Ge3Se7 in Cc by r2SCAN => mass per unit volume 4.26 g/cc, decomposition energy (negative if stable) 11 meV atom⁻¹, crystal binding energy relative to isolated atoms 3.21 eV per atom; vs measured: Ge0.30Se0.70 (alloy, amorphous): density 4.34 g/cm³